{"formula": "bare NiSi(010), in the setting Pnma, whose b is the shortest axis", "case": "surface Ni atom (bonded to 4 Si, and to Cl and Ta of the adsorbate; 0.3 Å above the adsorbate-free surface's top heavy atom) beside intact adsorbed TaCl5, coverage 0.89 per nm²", "xc": "r2SCAN ΔSCF on r2SCAN+rVV10 geometries", "remark": "its lab check passed, but had no case like this; the thin slab distorts; the surface is metastable, as it has a lower form; at best metastable, as a reacted form is lower", "Ni 2p3/2 chemical shift referenced to the substrate's own Ni 2p3/2 line [eV]": -0.57, "initial-state term of ΔE_B(Ni 2p3/2) relative to the substrate line [eV]": -0.56, "final-state relaxation term in BE(Ni 2p3/2) − BE(substrate Ni 2p3/2) [eV]": -0.01}